DFT results

an optimally tuned hybrid (PBE-based, with a spin-orbit correction) gives the lithium radium fluoride LiRaF3 (Pm-3m, no. 221) an excess of the minimum direct energy gap over Eg as predicted by the optimally tuned hybrid of 0.00 eV. anisotropic Eliashberg theory in r2SCAN gives Ba2Cd intermetallic (I4/mmm, no. 139) a Tc (anisotropic Eliashberg, r2SCAN) of 0.2 K.